First-principles data

We ran PBEsol on r²SCAN geometries on Ta_i diffusion in TiSi2 (titanium disilicide) in Cmcm, no. 63 (b > c > a) (remark: not checked against measurements) and found that its migration barrier (within the (010) plane) is 1.92 eV, its migration barrier (in all three dimensions) is 3.23 eV, its solution energy at the highest saddle (against bulk Ta) is 6.75 eV, its energy of the true interstitial above the lowest form, where it takes a host atom's site is 0.84 eV and its migration barrier as a true interstitial, never resting on a host atom's site is 1.08 eV.
When diffusion of the interstitial H along the (10-12) twin boundary in WC-type TaN is calculated with GGA-PBEsol (remark: not checked against measurements), the migration barrier (along [1-210]) is 0.54 eV, the migration barrier (along [10-1-1]) is 2.31 eV, the migration barrier in the easiest direction minus the bulk's is -1.13 eV and the migration barrier in the easiest direction minus the bulk's, plus the segregation energy is -2.46 eV.